{"formula": "NiSi2P3", "sg": "Imm2", "xc": "DFT-r2SCAN", "ρ [g cm⁻³]": 3.35, "decomposition energy (negative if stable) [meV per atom]": 5, "cohesive energy [eV/atom]": 4.34, "Fermi-level density of states [per eV per atom]": 0.20}
{"formula": "GaTeI", "sg": "Pnnm", "xc": "DFT-HSE06", "calculated lowest direct bandgap [eV]": 2.37}
{"formula": "MgTi2O2(PO4)2", "sg": "P2_1/c", "xc": "py-sc-fermi, on r2SCAN's energies with HSE06's band edges", "remark": "or less", "common logarithm of the number of mobile holes per cubic centimetre at 300 K": 0.00}
{"formula": "PtGa15Se40", "sg": "P1", "xc": "DFT-HSE06", "calculated band-gap energy [eV]": 1.21}